{"formula": "F-transfer step from adsorbed Al(CH3)F to the W(110) surface, Al(CH3)F* → Al(CH3)* + F*", "xc": "harmonic transition-state theory on optB88-vdW//rev-vdW-DF2", "remark": "the same calculation in rev-vdW-DF2 missed its lab check on barriers", "200 °C forward rate constant, log10(k/s⁻¹)": 8.3, "300 °C forward rate constant, log10(k/s⁻¹)": 9.1, "400 °C forward rate constant, log10(k/s⁻¹)": 9.7, "log10 kb (s⁻¹ per site, unit coverages) at 300 °C": 10.9}
{"formula": "gas-phase dissociation CH2FCH=CH2⁻ (in loosely held pieces) → C2H3⁻ + CH2F", "case": "parent molecule: 3-fluoropropene", "xc": "ωB97M-V//ωB97X-D3(BJ)", "remark": "not checked against measurements; the ion is at best metastable", "E_diss at 0 K [eV]": 3.41}